Calculated properties

Ba4 O15 Sr1 Zr5 (space group Cmmm, no. 65), (001) in-plane biaxial strain of +1.5% by DFT-PBE => average electron effective mass 0.53 mₑ